{"compound": "tetragonal Fe4ScZn8", "space_group": "I4/mmm, No. 139", "method": "r2SCAN", "CIELAB lightness L*": 79, "a* value": -1, "yellowness (b*)": -2, "colour coordinate C* (CIELAB)": 2}
{"compound": "SrNi2Sb2", "space_group": "P4/nmm", "method": "r2SCAN", "CIELAB lightness L*": 68, "a* value": 5, "yellowness (b*)": 8, "colour coordinate C* (CIELAB)": 9}
{"compound": "MgGaN", "space_group": "P4/nmm", "method": "r2SCAN", "CIELAB lightness L*": 82, "a* value": -1, "yellowness (b*)": 20, "colour coordinate C* (CIELAB)": 20}
{"compound": "cubic CuHfInNi", "space_group": "F-43m, No. 216", "method": "r2SCAN", "CIELAB lightness L*": 70, "a* value": 7, "yellowness (b*)": 1, "colour coordinate C* (CIELAB)": 8}